At the PBEsol level, TiAl3 (P4/mmm) (remark: doubtful) shows a mean Fermi speed of 3.848 10⁵ m/s. According to PBEsol, rock-salt LaSb (Fm-3m) (-1% biaxial strain in the (001) plane) has a mean Fermi speed of 4.967 10⁵ m/s, a polarization-averaged intraband plasma energy of 1.673 eV, an unscreened plasma energy in the basal plane of 1.669 eV, an intraband plasma frequency ωp (E ∥ c) of 1.683 eV, a (ρλ)_avg over directions of 92.02 10⁻¹⁶ Ω m² and a basal-plane ρλ of 92.29 10⁻¹⁶ Ω m². According to PBEsol, alpha-Zr (remark: doubtful) has a mean Fermi speed of 3.086 10⁵ m/s. According to LDA, B2 CoAl (Pm-3m) (+2% uniaxial strain along [001]) (remark: doubtful) has a mean Fermi speed of 2.952 10⁵ m/s. According to r²SCAN, hcp Hf (P63/mmc) (remark: doubtful) has a mean Fermi speed of 4.384 10⁵ m/s. At the PBE level, cubic Al (Fm-3m, No. 225) (remark: doubtful) shows a mean Fermi speed of 14.51 10⁵ m/s. According to PBEsol, ZrOs (Pm-3m) (remark: doubtful) has a mean Fermi speed of 7.247 10⁵ m/s. At the r²SCAN level, hexagonal close-packed Re (under 5 GPa pressure) (remark: doubtful) shows a mean Fermi speed of 5.359 10⁵ m/s. According to LAK, TiTaSi2 (P4/mmm) (remark: doubtful) has a mean Fermi speed of 5.090 10⁵ m/s. At the LDA level, L12 ScGa3 (Pm-3m) (remark: doubtful) shows a mean Fermi speed of 6.116 10⁵ m/s. At the AM05 level, B2 PdCu (Pm-3m) shows a mean Fermi speed of 4.039 10⁵ m/s. At the LDA level, fcc Ag shows a mean Fermi speed of 14.11 10⁵ m/s. According to PBEsol, anti-CdI2-type Ta2C (ε_[0001] = +1%, uniaxial) (remark: doubtful) has a mean Fermi speed of 3.982 10⁵ m/s, a polarization-averaged intraband plasma energy of 3.377 eV, an unscreened plasma energy in the basal plane of 3.251 eV and an intraband plasma frequency ωp (E ∥ c) of 3.614 eV. At the PBEsol level, AuPd2In (P-3m1) (remark: doubtful) shows a mean Fermi speed of 6.430 10⁵ m/s. According to PBEsol, L12-ordered CuAu3 (at the lattice parameters of LiAu3) has a mean Fermi speed of 8.267 10⁵ m/s, a Hill shear modulus of 34.60 GPa, an E_Hill of 97.10 GPa, an elastic stiffness coefficient c11 of 195.4 GPa, an elastic stiffness coefficient c12 of 152.5 GPa and an elastic stiffness coefficient c44 of 47.72 GPa. According to optB88-vdW, B1 ZnSe has a mean Fermi speed of 4.491 10⁵ m/s and a ΔE relative to the ZB phase of 216.6 meV atom⁻¹.